* N_O + H near the interface of amorphous Al<sub>2</sub>O<sub>3</sub> on amorphous InGaZnO<sub>4</sub>, distance from interface 1 into the amorphous InGaZnO<sub>4</sub>: 6.5 Å: TASK (remark: one site in one model; a metastable level in HSE06; the passivant doesn't stay bonded at the defect; includes a wider rearrangement of the stack; an unsure charge correction; the same calculation in HSE06 missed its lab check) (+4/+3) charge transition level above the a-InGaZnO<sub>4</sub> VBM 1.45 eV
* the reaction SiH2I2* → SiHI2* + H* on Si-terminated Mo3Si(110) precovered with 5.9 I per nm², 1.35 nm² cell: optB88-vdW//rev-vdW-DF2 (remark: the same calculation in rev-vdW-DF2 missed its lab check on clean surfaces' barriers; the layer rearranges into a higher form than its reference, and a lower one may exist; any barrier to entering the layer is left out) E<sub>a</sub>,app (from the gas-phase reactant) 0.68 eV
* oxygen interstitial defect in a-Ga-Zn-O, Ga/Zn = 1/2, site stable as a peroxide ion at charge 0, where one O sits 1.96 Å from Zn and 1.98 Å from Ga and the other 1.89 Å from Ga and 2.08 Å from Zn: HISS (remark: a learned potential made the glass; not checked against measurements, and a related check on crystals missed; a single hole may be bound too weakly; one site in one model) effective two-electron correlation energy (U_eff) -0.63 eV
* the reaction Al(EtCp)* → Al* + (EtCp)* on Al-terminated NiAl(100): harmonic transition-state theory on optB88-vdW//rev-vdW-DF2 (remark: the same calculation in rev-vdW-DF2 missed its lab check on barriers; an adsorbate's ring lies on the surface, and has nearly left its metal; the barrier may be far too high, as the path may not begin at the reactant's lowest pose) log10(k<sub>f</sub>/s⁻¹) at 200 °C 8.0, log10(k<sub>f</sub>/s⁻¹) at 300 °C 9.1, log10(k<sub>f</sub>/s⁻¹) at 400 °C 9.9
* ScAl (Pm-3m, #221), vacancy-mediated Ge diffusion, starting from Ge_Sc + V_Sc, lowest-energy pair with Ge moved to the Al site: RPBE on r2SCAN geometries (remark: not checked against measurements; the host rearranges differently round the pair and the lone vacancy) binding energy of the solute–vacancy pair (positive values mean binding) 0.44 eV
* reactant complex of the gas-phase abstraction Ni(EtCp)2 + F → Ni(cyclo[C(CHCH3)CHCHCHCH])(EtCp) + HF, in the doublet electronic state: ωB97M-V//ωB97X-D3(BJ) (remark: not checked against measurements) relative enthalpy ΔH at 298 K (isolated reactants taken as zero) -204.0 kJ mol⁻¹
* amorphous InGaZnO4 (cooled at 3 K/ps), O atom (bonded to 4 In; 3.57 Å from the defect) at an O vacancy holding two H (charge 0; as two H on metals; the missing O was bonded to 2 In and 2 Zn; nearest metals In at 2.0 Å, Zn at 2.0 Å, Zn at 2.2 Å, In at 2.7 Å and Ga at 3.3 Å): HSE06 on r2SCAN geometries (remark: such values missed their lab check; a learned potential made the glass) ¹⁷O quadrupolar coupling constant C_Q 1.27 MHz
* surface reaction SiH<sub>3</sub>Cl(ads) → SiH<sub>2</sub>Cl(ads) + H(ads) on Ni/Si-terminated NiSi(111) initially covered with 6.9 Cl adatoms per nm², lateral cell area: 1.16 nm²: optB88-vdW//rev-vdW-DF2 (remark: the same calculation in rev-vdW-DF2 missed its lab check on clean surfaces' barriers; the layer rearranges into a higher form than its reference, and a lower one may exist) reverse activation energy relative to the separately adsorbed products 0.63 eV
* aqueous Si–H hydrolysis on silicon with H<sub>3</sub>PO<sub>4</sub> as promoter (cluster model: Si(SiH<sub>3</sub>)<sub>2</sub>F-H), 3 added explicit waters, c(etchant) = 1 mol/L, along the associative path: r2SCAN-D4/SMD//B3LYP-D4 (remark: this method missed its lab check) relative Gibbs energy of the pre-reactive complex (25 °C, separated reactants as zero) 13.8 kJ mol⁻¹, activation free energy from the separated reactants to the first transition state (Si–O bond formation) at 25 °C 80.3 kJ mol⁻¹, Gibbs free energy of the first intermediate (adduct) relative to the separated reactants at 25 °C 55.8 kJ mol⁻¹, ΔG(IM2) relative to isolated reactants (adduct, T = 25 °C) 57.6 kJ mol⁻¹, ΔG(TS3) vs. separated reactants, Si–H bond breaking with H transfer, T = 25 °C 63.3 kJ mol⁻¹, Gibbs free energy change from the separated reactants to the product complex at 25 °C -51.6 kJ mol⁻¹
* amorphous ternary oxide containing indium and zinc in a mole ratio of 1 to 5, O atom (bonded to 1 In and 3 Zn; 3.41 Å from the defect) at interstitial H (charge +1; as a hydroxyl; nearest metals Zn at 2.4 Å, Zn at 2.6 Å, Zn at 2.6 Å, Zn at 2.8 Å and Zn at 2.9 Å): LAK on r2SCAN geometries (remark: such values missed their lab check; a learned potential made the glass; includes a lasting rearrangement of the glass) ¹⁷O quadrupolar coupling constant C_Q 1.72 MHz
* cleavage of HCOOH* into HCOO* and H* on the (111) face of rhodium predosed with 2.5 Me-amd per square nanometre, 1.57 nm² cell, Me-amd: N,N'-dimethylacetamidinate: r2SCAN+rVV10//rev-vdW-DF2 (remark: the same calculation in rev-vdW-DF2 missed its lab check on clean surfaces' barriers; the slab's lower magnetic state isn't used) activation energy (E<sub>a</sub>) relative to the adsorbed reactant state 0.33 eV, reverse activation energy relative to the separately adsorbed products 1.17 eV
* amorphous ternary oxide containing indium and zinc in a mole ratio of 5 to 1, Zn atom (neighbours O at 1.90, 1.97, 2.10 and 2.16 Å; nearest metal Zn at 2.74 Å; 2.33 Å from the defect) at an O vacancy (charge +2; the missing O was bonded to 2 In and 1 Zn; nearest metals Zn at 2.3 Å, In at 2.5 Å, In at 2.9 Å, Zn at 3.2 Å and In at 3.2 Å): r2SCAN ΔSCF (remark: not checked against measurements; a learned potential made the glass; without the cell's charged background, about 0.2 eV higher per unit of positive charge) Zn 2p binding energy relative to the average for zinc in the defect-free film 0.87 eV